## C10H17NO3S (P-1, #2)
r²SCAN+rVV10 results
abs(CQ) for S: 1.50 MHz
highest pure quadrupole resonance frequency of sulfur: 0.751 MHz

## Sr2PtIn6 (P-3m1)
r2SCAN results
abs(CQ) for In: 145 MHz
highest pure quadrupole resonance frequency of indium: 24.0 MHz

## Cs4NaNp3O12 (I4/mmm)
r²SCAN+U results
abs(CQ) for Na: 0.123 MHz
highest pure quadrupole resonance frequency of sodium: 0.062 MHz

## InSiAs (Imm2, #44)
r²SCAN+rVV10 results
abs(CQ) for As: 52.4 MHz
highest pure quadrupole resonance frequency of arsenic: 28.1 MHz